1. β-Si3N4(0001) with 6.0 NH2 and 6.0 NH per nm², band of the N-H stretch of weakly hydrogen-bonded NH bonded to two Si (one mode per cell) at the reacting site before the step N-H* + SiMe2(NMe2)2 → N-SiMe2(NMe2)* + HNMe2, 1.5 nm² cell: PBEsol bond length averaged over the stretching bonds 1.040 Å
2. α-cristobalite SiO2(101) with 4.9 single silanols per nm², band of the O-H stretch of hydrogen-bonded OH bonded to Si (one mode per cell) at the reacting site after the step Hf-O-H* + SiH3(NiPr2) → Hf-O-SiH3* + HNiPr2 (earlier: HfCl4 binds at O-H and loses Cl as HCl, then H2O replaces the grafted group's Cl with OH, releasing HCl (three times)), 1.6 nm² cell: rev-vdW-DF2 (remark: the product may have lower forms) bond length averaged over the stretching bonds 0.992 Å